RbNi₄P₃O₁₂ (#58) / r2SCAN+U / EFG Vzz (Rb): 7.29 ×10²¹ V/m² / Rb quadrupolar asymmetry parameter ηQ: 0.52 / size of the Rb NMR quadrupolar coupling CQ: 23.5 MHz / max. NQR freq. (Rb): 12.3 MHz
Sn₂Au₃ (#164) / DFT-r2SCAN / EFG Vzz (Sn): 10.4 ×10²¹ V/m² / Sn quadrupolar asymmetry parameter ηQ: 0.00
PaHgNaCl₆ (#163) / r2SCAN+rVV10 / EFG Vzz (Na): 0.167 ×10²¹ V/m² / Na quadrupolar asymmetry parameter ηQ: 0.00 / size of the Na NMR quadrupolar coupling CQ: 0.419 MHz / max. NQR freq. (Na): 0.210 MHz / EFG Vzz (Pa): 2.59 ×10²¹ V/m² / Pa quadrupolar asymmetry parameter ηQ: 0.00
Ti6GaSb (Amm2) / DFT-r2SCAN / EFG Vzz (Ga): 1.44 ×10²¹ V/m² / Ga quadrupolar asymmetry parameter ηQ: 0.74 / size of the Ga NMR quadrupolar coupling CQ: 5.96 MHz / max. NQR freq. (Ga): 3.24 MHz / EFG Vzz (Sb): 4.31 ×10²¹ V/m² / Sb quadrupolar asymmetry parameter ηQ: 0.12
FrBa2Ni2F9 (R3m) / r2SCAN+U / EFG Vzz (Fr): 13.3 ×10²¹ V/m² / Fr quadrupolar asymmetry parameter ηQ: 0.00
Cd₂Na₂CsCl₇ (#139) / r2SCAN+rVV10 / EFG Vzz (Cs): -1.77 ×10²¹ V/m² / Cs quadrupolar asymmetry parameter ηQ: 0.00 / size of the Cs NMR quadrupolar coupling CQ: 0.147 MHz / max. NQR freq. (Cs): 0.031 MHz / EFG Vzz (Na): 0.185 ×10²¹ V/m² / Na quadrupolar asymmetry parameter ηQ: 0.00
MnHgBaCl₄ (#11) / r2SCAN+U+rVV10 / EFG Vzz (Ba): -6.39 ×10²¹ V/m² / Ba quadrupolar asymmetry parameter ηQ: 0.94 / size of the Ba NMR quadrupolar coupling CQ: 36.4 MHz / max. NQR freq. (Ba): 20.7 MHz / EFG Vzz (Mn): -5.51 ×10²¹ V/m² / Mn quadrupolar asymmetry parameter ηQ: 0.41
GaPd₄Sc (#12) / DFT-r2SCAN / EFG Vzz (Sc): 0.97 ×10²¹ V/m² / Sc quadrupolar asymmetry parameter ηQ: 0.77 / size of the Sc NMR quadrupolar coupling CQ: 5.13 MHz / max. NQR freq. (Sc): 1.03 MHz / EFG Vzz (Ga): 1.44 ×10²¹ V/m² / Ga quadrupolar asymmetry parameter ηQ: 0.78
Ti₄AsN₃ (#194) / DFT-r2SCAN / EFG Vzz (As): -8.44 ×10²¹ V/m² / As quadrupolar asymmetry parameter ηQ: 0.00 / size of the As NMR quadrupolar coupling CQ: 63.5 MHz / max. NQR freq. (As): 31.7 MHz
CsRb3Hg2Pb2 (Pm) / DFT-r2SCAN / EFG Vzz (Cs): -3.32 ×10²¹ V/m² / Cs quadrupolar asymmetry parameter ηQ: 0.15 / size of the Cs NMR quadrupolar coupling CQ: 0.276 MHz / max. NQR freq. (Cs): 0.059 MHz
RhK₄SbCl₁₂ (#123) / r2SCAN+rVV10 / EFG Vzz (Sb): 1.25 ×10²¹ V/m² / Sb quadrupolar asymmetry parameter ηQ: 0.00 / size of the Sb NMR quadrupolar coupling CQ: 16.5 MHz / max. NQR freq. (Sb): 4.94 MHz
BiScF6 (R-3) / DFT-r2SCAN / EFG Vzz (Bi): -1.71 ×10²¹ V/m² / Bi quadrupolar asymmetry parameter ηQ: 0.00 / size of the Bi NMR quadrupolar coupling CQ: 17.5 MHz / max. NQR freq. (Bi): 2.91 MHz / EFG Vzz (Sc): -0.29 ×10²¹ V/m² / Sc quadrupolar asymmetry parameter ηQ: 0.00